Calculated properties

Compound & Space group & Case & Method & Remark & Result & observed \\
\hline
OV⁰ in strained 3C-SiC with ε = (+1.5%, +1.5%, 0%) & - & - & r²SCAN with broken-symmetry determinants & - & E$_{singlet}$ − E$_{triplet}$ 0.18 eV & - \\
LaMgSi & I4/mmm & - & r²SCAN & - & mean atomic volume 24.8 Å³/atom & - \\
Si: the Si(001) surface with 1 B and 4 Cl added, structure 3de7f1 & - & - & r²SCAN & - & energy relative to the starting structure -0.04 eV & - \\
Re$_{3}$P$_{7}$ & Im$\bar{3}$m & (1 1 0) face & r²SCAN & - & surface energy σ 1.17 J/m^2 & - \\
H|Si4|CH3 at −2.5% strain with 12×10¹² electrons per cm² & - & - & Quantum ESPRESSO (PBE, charged gate) & - & Stark contribution to the band-gap shift -45 meV; gate bias voltage 1.89 V; capacitive equivalent thickness 1.71 nm & - \\
PbMgI$_{4}$ & P$\bar{3}$m1 & (10$\bar{1}$0) face & r²SCAN+rVV10 & - & surface energy σ 0.23 J/m^2 & - \\
La$_{2}$BiBr$_{2}$ & R$\bar{3}$m & - & vdW-DF3-opt2 & - & D$_{calc}$ 6.14 g/cc; energy relative to competing phases 49 meV atom⁻¹; DOS at E$_{F}$ 0.47 per eV per atom & - \\
WS$_{2}$ grown in a hydrogen ambient (10^−3.5 bar, 600 °C, anion share 0.3) with Ta at a doping level of 10^20.23 cm⁻³ and given a post-growth anneal at 425 °C & - & - & our DFT code (r²SCAN) & hydrogen from H2 or its compound with the anion, whichever gives it the lower chemical potential & log10 of the free hole concentration p in cm⁻³ 20.23; acceptor level measured from the valence-band edge 0.110 eV; log10 of the solubility limit in cm⁻³ 20.43; chemical-potential supersaturation -0.0972 eV & - \\
ReIrCd$_{2}$B$_{2}$ & P$\bar{3}$m1 & (0001) face & r²SCAN+rVV10 & - & work function Φ 4.04 eV & - \\
Na$_{5}$Lu$_{6}$AuS$_{12}$ & C2 & - & r²SCAN & - & D$_{calc}$ 5.46 g/cc; energy relative to competing phases 28 meV atom⁻¹; cohesive energy 4.90 eV atom⁻¹ & - \\
antiperovskite Tb$_{3}$TlC & - & - & r²SCAN & 4f moments left out & net spin moment 0.00 μB/atom & - \\
Cd2SiO4 & Fddd & - & r²SCAN+rVV10 & - & D$_{calc}$ 6.08 g/cc; energy relative to competing phases -16 meV atom⁻¹; cohesive energy 4.81 eV atom⁻¹ & - \\
BaPtGa & P2$_{1}$3 & - & GGA-PBEsol & - & ΔE$_{f}$ -0.79 eV atom⁻¹ & - \\
silicon dimer terminated by HO– (left) and –NH$_{2}$ (right) & - & - & VASP (PBE, initial state) & - & Si 2p CLS (right atom) 0.27 eV & - \\
three-coordinated O vacancy next to the Al dopant in the HfO$_{2}$ layer of a HfO$_{2}$ (5 nm)/SiO$_{2}$ (3.6 nm) stack & - & - & VASP (PBEsol, Makov-Payne) & - & E$_{binding}$ 1.27 eV; memory window 3.74 V; base-10 logarithm of the retention time t$_{ret}$ in s 6.03; log10 erase time (s) -3.38 & - \\
crystal of CuInSe$_{2}$ grown at anion share 1, copper share 0.75 and a temperature of 650 °C, with cadmium doping of 10^20.7 per cm³ & - & - & VASP (PBEsol) & a lower limit & log10 of the solubility limit in cm⁻³ 21.50 & - \\
Ir(111) surface & - & - & RPBE & - & minimum exchange energy with the second layer 0.00 eV; residual of OH from the linear scaling relationship (LSR) 0.18 eV; electrode potential for dissolution 1.16 V & - \\
ZrPdGe & Pnma & - & r²SCAN+rVV10 & - & ΔE$_{f}$ -0.97 eV atom⁻¹ & - \\
1.5 µm of Al4AsSb3, doped to 1e15 cm⁻³ & - & - & GGA-PBEsol & - & energy of formation from the binary constituents 23.0 meV atom⁻¹ & - \\
Na$_{2}$ThAs$_{2}$ & P6$_{3}$/mmc & - & r²SCAN & - & ΔE$_{f}$ -0.93 eV atom⁻¹ & - \\
defect chalcopyrite HgAl$_{2}$Te$_{4}$ & - & - & vdW-DF3-opt2 & - & mean atomic volume 32.2 Å³/atom & - \\
GaAs (dopant: Be, doping density: 10^16.2/cm³, growth: 900 °C at anion share 0) & - & - & our DFT code (r²SCAN) & - & acceptor level measured from the valence-band edge 0.0202 eV; log10 of the solubility limit in cm⁻³ 19.88 & - \\
SnO:Na,Pb ([Na] = 10^19.56 cm⁻³, [Pb] = 10^19.4 cm⁻³) grown at 300 °C with anion share 1 & - & - & our DFT code (r²SCAN) & - & log10 of the free hole concentration p in cm⁻³ 19.60; log10 of the solubility limit in cm⁻³ 19.14; chemical-potential supersaturation 0.0718 eV & - \\
wurtz-stannite Ag$_{2}$CdSnS$_{4}$ & - & - & r²SCAN & - & ΔE$_{f}$ -0.46 eV atom⁻¹ & Ag2CdSnS4 (phase not stated): formation enthalpy = -383.3 kJ/mol (298 K) \\